The (11-20) facet of SrLaCu2Sb2 [P-3m1] (slab thickness = 4.4 Å) was studied in HSE, where its computed band-gap energy equals 0.0 eV.